Calculated properties

With PET-OMat-S (machine-learned potential), we obtain for In4NAs3 in No. 25 a volume of 25.6 Å³ per atom.
Calculations on CaBaLi2P2 in No. 164 with LDA (remark: doubtful) yield a static permittivity of 27.2.
Calculations on Rh6TiV in No. 123 with PET-MAD-S 1.6 (machine-learned potential) yield an energy of formation of -0.55 eV per atom.
With GGA-PBEsol, we obtain for K2Mg2SbBi in No. 99 a volume of 32.1 Å³ per atom.